Computed values

Within LDA+U, a sheet of NpSeO5 is found to have an ionization potential of 7.44 eV.
Within DFT (r2SCAN), the (11-20) surface plane of Sc2PAs [P63/mmc] (slab thickness = 3.8 Å) is found to have an ionization potential of 5.74 eV.
The (11-20) surface plane of KNaHg2Br6 [R-3] (slab thickness = 14.2 Å) was studied in DFT (PBEsol), where its ionization potential equals 6.67 eV.
The (101) surface plane of LaTaO4 (lanthanum orthotantalate) [I41/a] (slab thickness = 4.9 Å) was studied in hybrid DFT (HSE06), where its ionization potential equals 7.81 eV.